DFT results

DFT-r2SCAN run on Ni5Fe(110) slab (P4/mmm), t_film = 5.2 Å finished: electronic DOS in a window of about ±0.2 eV centered on the Fermi energy = 1.122 states/eV per atom, degree of spin polarisation around EF = -74.78 %, largest local spin magnetic moment μ_spin = 3.311 Bohr magnetons
DFT-PBEsol run on CuIrMo6 (Pm-3), neutral Mo vacancy, cell size N_atoms = 32 finished: electronic DOS in a window of about ±0.4 eV centered on the Fermi energy = 0.945 states/eV per atom
DFT-HSE06 run on ZnK2Ge2O6 (C2221) finished: theoretical largest gap near EF = 4.764 eV, theoretical occupied-unoccupied gap = 4.764 eV
WC run on B2 PdCu (Pm-3m) finished: electronic DOS in a window of about ±0.4 eV centered on the Fermi energy = 1.155 states/eV per atom
DFT-r2SCAN run on BiSnRb (P63mc), Ca-for-Rb substitution, 1 out of 8 finished: unit-cell edge length a = 4.596 Å, unit cell dimension c = 13.20 Å, average of the 7 shortest interatomic distances from the doping site = 3.562 Å, relative change in mean atomic volume = -2.381 %
vdW-DF2 run on Mg2Pd3Sb, (11-20) film, about 9 Å thick (on the ordered crystal's own axes) finished: workfunction = 4.36 eV
DFT (LDA) run on β-tungsten monoboride, Al-for-B substitution, 1 out of 14 finished: electronic DOS in a window of about ±0.4 eV centered on the Fermi energy = 0.386 states/eV per atom
LAK run on Al3PAsSb (C2221), neutral Sb on the P site, cell size N_atoms = 24 finished: theoretical largest gap near EF = 1.530 eV, theoretical occupied-unoccupied gap = 1.530 eV
r2SCAN+rVV10 run on Hg3Cd4Te7 (R3m), Mn-for-Cd substitution (site 3 of 4), 1 out of 12 (remark: doubtful: it includes the strain energy of another functional's geometry) finished: substitution energy E_sub = -0.08 eV
DFT-r2SCAN run on Ga2Ru2V3(10-11) slab (R-3m), t_film = 10.7 Å finished: workfunction = 4.59 eV
DFT-r2SCAN run on Os2TaMg (P4/mmm) finished: average volume per atom = 15.5 Å^3/atom
DFT-r2SCAN run on TlAt (thallium astatide) (Fm-3m), (001) surface plane, t_film = 7.0 Å finished: surface energy γ = 0.09 J m-2